DFT results

When O<sub>i</sub><sup>×</sup> in V<sub>2</sub>OF<sub>4</sub> (#2) (28-atom cell, from the pure elements) is calculated with HSE06, the ΔE<sub>f</sub> is 0.48 eV.

When F<sub>i</sub><sup>×</sup> in BaSrFeO<sub>4</sub> (#63) (28-atom cell, from the pure elements) is calculated with PBEsol, the ΔE<sub>f</sub> is -1.56 eV.

We ran r²SCAN on H<sub>i</sub><sup>×</sup> in TiGa (#2) (32-atom cell) and found that its maximum displacement of a host atom from its unrelaxed position is 0.105 Å.

We ran PBEsol+DMFT on the (101) surface of TiAu2 (I4/mmm) (9.5 Å film) and found that its largest lasting magnetic moment of any d shell in the paramagnetic regime is 0.557 μB, its largest instantaneous d-shell magnetic moment is 1.715 μB and its mass enhancement m*/m is 1.436.

When Br<sub>O</sub> (site 2 of 4) in α-Cu<sub>3</sub>V<sub>2</sub>O<sub>8</sub> (1 in 16) is calculated with PBEsol (remark: doubtful), the substitution energy E<sub>sub</sub> is 1.25 eV.

When the (001) surface of HfGe (Fm-3m) (10.7 Å film) is calculated with optB88-vdW, the DOS within ~0.2 eV of E<sub>F</sub> is 0.231 states/eV per atom.

When S<sub>Tl</sub><sup>×</sup> (6-fold site) in shandite-type Pd<sub>3</sub>Tl<sub>2</sub>S<sub>2</sub> (28-atom cell) is calculated with HSE06, the DOS within ~0.4 eV of E<sub>F</sub> is 0.370 states/eV per atom.

When a neutral Al vacancy (site 1 of 2) in Sc2Al3N5 (Imm2) (50-atom cell) is calculated with r²SCAN, the mean radial displacement of the defect's first coordination shell (positive outward) is 0.255 Å and the maximum displacement of a host atom from its unrelaxed position is 0.315 Å.

When a (100) film of Ti<sub>7</sub>Nb<sub>3</sub> (about 13 Å thick (on the ordered crystal's own axes), with Mn for the outermost Ti) is calculated with PBEsol, the WF is 3.81 eV.

We ran vdW-DF on the (010) surface of Mg<sub>5</sub>SSe<sub>4</sub> (#71) (8.1 Å film) (remark: doubtful: it includes the strain energy of another functional's geometry) and found that its surface energy is 0.43 J/m2.

When the (101) surface of Zr<sub>2</sub>Ni<sub>2</sub>Au (#127) (10.4 Å film) is calculated with vdW-DF-cx (remark: doubtful: it includes the strain energy of another functional's geometry), the surface energy is 2.42 J/m2.

When P<sub>Mn</sub><sup>×</sup> in MnPdP (#157) (27-atom cell) is calculated with SCAN, the DOS within ~0.4 eV of E<sub>F</sub> is 0.524 states/eV per atom, the spin polarisation of the electronic states near the Fermi level is -15.14 %, the net magnetic moment of the simulation cell (spin only) is 21.68 μB and the largest atomic spin magnetic moment is 3.248 μB.

We ran SCAN+rVV10 on a (101) film of Nb<sub>5</sub>Al<sub>3</sub> (about 11 Å thick, with Ta for the outermost Nb) and found that its computed band-gap energy is 0.00 eV.

When Cu substituting for Mg in MgLa2GeO6 (R-3) (1 in 4) is calculated with PBEsol, the substitution energy E<sub>sub</sub> is 5.31 eV.

When Ti<sub>6</sub>CuGa<sub>2</sub> (#189) is calculated with PET-MAD-S 1.6 (machine-learned potential), the second-order elastic constant C<sub>44</sub> is 65.91 GPa, the Poisson's ratio from the Hill-averaged bulk and shear moduli is 0.283, the aggregate compressional wave velocity V<sub>P</sub> is 5.818 km s⁻¹, the isotropic aggregate V<sub>S</sub> is 3.199 km s⁻¹ and the Debye temperature from elastic wave velocities is 420.2 K.

When the (110) surface of Hf<sub>5</sub>Fe<sub>4</sub>Cu (#123) (8.7 Å film) is calculated with r²SCAN, the WF is 4.35 eV.

When the (0001) surface of In<sub>2</sub>Te<sub>3</sub> (#167) (13.3 Å film) is calculated with r2SCAN+D3(BJ) (remark: doubtful), the WF is 5.73 eV.

When a neutral As interstitial in ZnMnAsO (P4mm) (32-atom cell) is calculated with HSE12s, the net magnetic moment of the simulation cell (spin only) is 2.349 μB and the largest atomic spin magnetic moment is 4.312 μB.

When O<sub>Cl</sub> in Rb<sub>2</sub>AgCuBr<sub>4</sub>Cl<sub>2</sub> (#139) (1 in 8) is calculated with r²SCAN (remark: doubtful), the net magnetic moment of the simulation cell (spin only) is 0.379 μB and the largest atomic spin magnetic moment is 0.447 μB.

We ran HISS on Er substituting for In in zinc-blende InP (F-43m) (1 in 16) and found that its computed E<sub>LUMO</sub> − E<sub>HOMO</sub> is 2.036 eV, its net magnetic moment of the simulation cell (spin only) is 3 μB and its largest atomic spin magnetic moment is 3.014 μB.

When the (101) surface of CaAgF<sub>4</sub> (#88) (9.9 Å film) is calculated with OFR2 (remark: doubtful: it includes the strain energy of another functional's geometry), the surface energy is 0.22 J/m2.

When CsNiC<sub>3</sub>N<sub>3</sub>S<sub>3</sub> (#14) is calculated with HISS, the computed max. energy gap near E<sub>F</sub> is 4.111 eV, the computed E<sub>LUMO</sub> − E<sub>HOMO</sub> is 4.111 eV and the largest atomic spin magnetic moment is 1.735 μB.

When V<sub>Cs</sub><sup>×</sup> in CsGaBr<sub>4</sub> (#62) (24-atom cell) is calculated with HSE06, the computed max. energy gap near E<sub>F</sub> is 3.950 eV and the computed E<sub>LUMO</sub> − E<sub>HOMO</sub> is 0.000 eV.

We ran optB88-vdW on Ba<sub>5</sub>Pt<sub>2</sub>In (#69) and found that its DOS within ~0.4 eV of E<sub>F</sub> is 0.737 states/eV per atom.